First-principles data

Calculations on the gas-phase reaction MgCp2(NMe3) → MgCp2 + NMe3 with PBE0-D3(BJ) yield a R(Mg-N_LG) in the reactant, LG = leaving group of 2.479 Å, a Σ(Wiberg-Mayer bond orders) to the leaving ligand of 0.13, an inverse compliance constant of the breaking bond of 18 N/m, a Σq_Bader over the atoms of the leaving ligand, reactant state of -0.01 e and an electronic dissociation energy with fragments kept at their geometries in the reactant of 79 kJ mol⁻¹. With PBE0-D3(BJ), we obtain for the gas-phase reaction MgCl(NMe2) → MgCl + NMe2 a R(Mg-N_LG) in the reactant, LG = leaving group of 1.882 Å, a Σ(Wiberg-Mayer bond orders) to the leaving ligand of 0.39, an inverse compliance constant of the breaking bond of 280 N/m, a Σq_Bader over the atoms of the leaving ligand, reactant state of -0.83 e and an electronic dissociation energy with fragments kept at their geometries in the reactant of 265 kJ mol⁻¹.